At the HSE06 level, a neutral titanium-on-ruthenium antisite defect (next to 6 Ru, 4 Sc and 4 Ti) in tetragonal ScTi2Ru3 (P4/mmm, No. 123) (54 atoms per supercell) shows an average DOS within approximately ±0.4 eV of the Fermi level of 0.300 states/eV per atom. At the LDA level, a neutral vacancy on the oxygen sublattice in hexagonal Nb5Pt3O (P6_3/mcm, No. 193) (36 atoms per supercell) shows an average DOS within approximately ±0.4 eV of the Fermi level of 0.754 states/eV per atom. According to WC, rhombohedral Nb3Ru4Ga (R-3m, No. 166) has an average DOS within approximately ±0.4 eV of the Fermi level of 0.892 states/eV per atom. At the PBEsol level, monoclinic Pd5Au2Sb (C2/m, No. 12) shows an average DOS within approximately ±0.4 eV of the Fermi level of 0.457 states/eV per atom. At the LDA level, monoclinic Nb6SnWS16 (Pm, No. 6) (remark: doubtful: the average over energy may be far from the value at the Fermi level itself, and can even change the other way) shows an average DOS within approximately ±0.4 eV of the Fermi level of 0.653 states/eV per atom. According to r2SCAN+D3(BJ), a neutral vacancy on the nitrogen sublattice (next to 1 Ta and 5 Zr) in orthorhombic Zr3TaN2 (Cmcm, No. 63) (24 atoms per supercell) has an average DOS within approximately ±0.4 eV of the Fermi level of 0.476 states/eV per atom. According to PBEsol, tetragonal Ba2MgAg2 (P4/mbm, No. 127) has an average DOS within approximately ±0.4 eV of the Fermi level of 0.743 states/eV per atom. According to r2SCAN, rhombohedral Ba2IrAl (R3m, No. 160) has an average DOS within approximately ±0.4 eV of the Fermi level of 0.891 states/eV per atom.